Calculated properties

B on Ga's site next to Li on Ga's site in wurtzite GaN (P63mc) (charge -1, spin 1/2, about C1 symmetry, nucleus: Li with 3 N at 1.95 to 1.96 Å, part of the defect, 2.56 Å from the atom with the most spin) was studied in r2SCAN on HSE06 geometries, where its isotropic ⁷Li hyperfine coupling a equals -5.94 MHz, its axial ⁷Li hyperfine coupling b (A∥ = a + 2b) equals 1.96 MHz, its quadrupole coupling eQVzz/h of ⁷Li equals -0.41 MHz and its net spin on the atom (in its Voronoi cell) equals 0.014 electrons.

The ligand transfer F* + Al(CH3)3 → CH3* + AlF(CH3)2, which hands CH3 to a top In atom (originally bonded to 3 O and 3 F; already with 2 CH3 in place of as many F; already 2.7 Å from its original site) on fluorinated bixbyite In2O3(111), with 3.4 F per nm² (1.78 nm² cell) was studied in RPBE//r2SCAN+rVV10 (remark: not checked against measurements; other bonds change too), where its reaction energy (from the separated reactants to the separated products) equals -0.63 eV, its reaction energy (from the separated reactants to the adsorbed products, before desorption) equals -2.08 eV and its desorption energy of the gaseous product equals 1.45 eV.

Within rev-vdW-DF2, CH3OH adsorbate on Al/Cu-terminated θ-phase CuAl2(101) (remark: this method missed its lab check on binding energies) is found to have a harmonic free energy of adsorption at 10 Pa (200 °C) of 0.44 eV, a harmonic free energy of adsorption at 10 Pa (300 °C) of 0.67 eV and a harmonic free energy of adsorption at 10 Pa (400 °C) of 0.90 eV.

A Zr atom (bonded to 3 N and 5 C) of intact adsorbed ZrCp(NMe2)3 on amorphous Al2O3 with 7.2 OH groups/nm² (adsorption density 0.45 nm⁻²) was studied in r2SCAN ΔSCF on r2SCAN+rVV10 geometries (remark: not checked against measurements; one small patch, and a learned potential made the glass; the surface is metastable, as it has a lower form; at best metastable, as a reacted form is lower; a bond of the surface opens; less sure for a transition metal in a compound), where its core-level Zr 3d5/2 binding-energy shift (relative to Zr bonded to 3 N and 5 C in gaseous ZrCp(NMe2)3) equals 0.91 eV, its initial-state part of the Zr 3d5/2 shift (relative to Zr bonded to 3 N and 5 C in gaseous ZrCp(NMe2)3) equals 1.55 eV and its final-state (screening) part of the Zr 3d5/2 shift (relative to Zr bonded to 3 N and 5 C in gaseous ZrCp(NMe2)3) equals -0.64 eV.

Within HISS, an interfacial Ge dangling bond (Si₂Ge back-bonds) at SiO2 on unstrained Si0.75Ge0.25(001) (1.4 Å into the Si0.75Ge0.25 from interface 1, total charge +1, reaction: Ge-H + H on an anion → bare Ge + H2) (remark: one path at one site in one model; the same calculation in HSE06 missed its lab check) is found to have a reverse barrier of 0.37 eV.

Within r2SCAN, Hf replacing Si adjacent to P replacing Si in beta-Si3N4 (charge state -1) (remark: such values missed their lab check) is found to have an initial-state N 1s binding-energy shift from the perfect crystal (one atom 1.1 Å from the defect's centre) of -0.50 eV, an initial-state N 1s binding-energy shift from the perfect crystal (one atom 1.9 Å from the defect's centre) of -1.28 eV, an initial-state N 1s binding-energy shift from the perfect crystal (mean over 2 atoms 2.2 Å from the defect's centre) of -0.29 eV, an initial-state Si 2p binding-energy shift from the perfect crystal (one atom 2.8 Å from the defect's centre) of -0.63 eV, an initial-state Si 2p binding-energy shift from the perfect crystal (mean over 2 atoms 3.0 Å from the defect's centre) of -0.41 eV and an initial-state Si 2p binding-energy shift from the perfect crystal (mean over 2 atoms 3.2 Å from the defect's centre) of -0.70 eV.

The etch step *AsH2 + *AsH → *As + AsH3(g) (AsH3 forming from AsH2 and a neighbouring AsH; once the site has reacted with 3 HBr) on (110) face of GaAs with no preadsorbed species (1.35 nm² supercell) was studied in rev-vdW-DF2//r2SCAN+rVV10 (remark: not checked against measurements; the initial surface may have a lower form; the product's form varies between like surfaces), where its reaction energy (to the separated products) equals 1.18 eV and its reaction energy (to the adsorbed products, before desorption) equals 0.35 eV.

Within transition-state theory on rev-vdW-DF2//r2SCAN+rVV10, the reaction PH2C(CH3)3(g) → PHC(CH3)3* + H* (dissociative adsorption; PHC(CH3)3 goes to the Ge rest atom and H to the Ge adatom) at an adatom and the nearest rest atom (bare Ge and bare Ge) on clean Ge(111)-2×2 with adatoms (1.66 nm² cell) (remark: r2SCAN+rVV10 missed its lab check on barriers) is found to have a log10 of the rate constant of crossing the barrier in s⁻¹ (from the adsorbed state, 300 °C) of 9.7, a log10 of the rate constant of crossing the barrier in s⁻¹ (from the adsorbed state, 400 °C) of 10.2 and a log10 of the rate constant of crossing the barrier in s⁻¹ (from the adsorbed state, 500 °C) of 10.5.

A freestanding nanowire (growth direction [100], diameter 1 nm) of Ni (Fm-3m) (26 atoms/cell, 300 K, I ∥ wire axis) was studied in r2SCAN on rescaled PBEsol geometries (remark: not checked against measurements; a lower magnetic state may have been missed), where its ballistic conductance (Fermi level shifted by -0.2 eV) equals 12.3 G₀, its ballistic conductance (Fermi level shifted by -0.1 eV) equals 10.7 G₀, its ballistic conductance (Fermi level shifted by +0.1 eV) equals 10.9 G₀ and its ballistic conductance (Fermi level shifted by +0.2 eV) equals 11.2 G₀.

the reaction Mo(CH3NCH2)(N(CH3)2)* → Mo(N(CH3)2)* + CH3NCH2* on Mo/Si-terminated tetragonal MoSi2(110) was studied in optB88-vdW//rev-vdW-DF2 (remark: this method puts whole depositions too far uphill), where its reaction energy (each species adsorbed separately) equals 0.60 eV.

Within DD-PBE0 on HSE06 geometries, Nb on Zr's site next to interstitial O in monoclinic ZrO2 (P21/c) (charge 0, spin 1/2, about C1 symmetry, nucleus: O with 1 O at 2.03 Å and 3 Zr at 2.10 to 2.21 Å, 2.03 Å from the atom with the most spin) (remark: this charge is never the stable one) is found to have an isotropic ¹⁷O hyperfine coupling a of -48.0 MHz, an axial ¹⁷O hyperfine coupling b (A∥ = a + 2b) of -67.1 MHz, a quadrupole coupling eQVzz/h of ¹⁷O of -4.33 MHz and a net spin on the atom (in its Voronoi cell) of 0.401 electrons.

Within r2SCAN ΔSCF on r2SCAN+rVV10 geometries, a Br atom (bonded to Ta of the surface; accepting an H bond from O) of reacted HBr (split into Br (on Ta) and H (on O)) on amorphous Ta2O5 with 4.7 OH groups/nm² (adsorption density 0.79 nm⁻²) (remark: its lab check passed, but had no case like this; one small patch, and a learned potential made the glass; the surface is metastable, as it has a lower form; other products may be lower) is found to have a core-level Br 3d5/2 binding energy (from the vacuum level of the adsorbate-free surface, calibrated to one measured line) of 73.14 eV.

Within r2SCAN, a H interstitial defect in cuprite Cu2O (charge state 0, D_2d symmetry) is found to have a mean distance from H to 4 Cu neighbours (for the defect's H) of 1.822 Å and a net spin moment of 1 μB.

Within HISS, near-interfacial V_O in an amorphous HfO2/SiO2 bilayer, both layers amorphous (d_int = 0.8 Å (in a-SiO2, from interface #1)) (remark: one site in one model; a metastable level in HSE06; a lower state of another sort isn't counted; the same calculation in HSE06 missed its lab check) is found to have a transition level above valence band of amorphous HfO2 (-1/-2) of 5.27 eV.

Within rev-vdW-DF2, the reaction Co(acac)2* → Co(CH3C(O)CHC(CH2)O)(acac)* + H* on Si-terminated CoSi2(111) precovered with 4.0 CH3 per nm² (1.49 nm² cell, acac: acetylacetonate) (remark: this method missed its lab check on clean surfaces' barriers; the surface itself rearranges) is found to have an activation barrier from the adsorbed reactant of 0.52 eV and an energy of the transition state relative to the gas-phase reactant of -1.07 eV.

Within LAK with a full core hole on r2SCAN geometries, an O atom (neighbours Ga at 1.84 Å (which has 5 O), Ga at 1.98 Å (5 O), In at 2.07 Å (6 O)) in amorphous indium gallium oxide with an atomic In:Ga ratio of 1:5 (pristine structure from quench run 1, 1 eV line broadening, absolute energy scale set by the measured peak of ZnO) (remark: such values missed their lab check; a learned potential made the glass) is found to have an onset of the O K-edge absorption (where the cross-section reaches 0.25 Mb) of 532.06 eV, a centroid of the O K-edge absorption (over 528 to 548 eV) of 538.82 eV, a peak energy of the O K-edge absorption (1st of 3 peaks) of 533.8 eV, a peak energy of the O K-edge absorption (2nd of 3 peaks) of 535.8 eV and a peak energy of the O K-edge absorption (3rd of 3 peaks) of 540.4 eV.